Computed values

Q: What does LDA give for a neutral Ge interstitial in Sn2GeSiO8 [C2] (24-atom cell)?
A: The theoretical largest energy gap near the Fermi level is 1.423 eV and the theoretical E_LUMO − E_HOMO is 1.423 eV.

Q: What does HSE06@PBE give for ordered Ge0.5Si0.5O2(010) surface [#65] (6.1 Å slab)?
A: The E_vac − E_VBM is 9.3 eV.

Task: estimate the r²SCAN+rVV10 result for PbAs2O6 [#162].
Answer: formation energy -1.5 eV/atom

Q: What does LDA give for a Sn atom occupying an Al lattice site (next to 4 As) in ordered AlP0.4As0.6 [#119] (1 in every 15 substituted)?
A: The theoretical largest energy gap near the Fermi level is 1.384 eV and the theoretical E_LUMO − E_HOMO is 0.000 eV.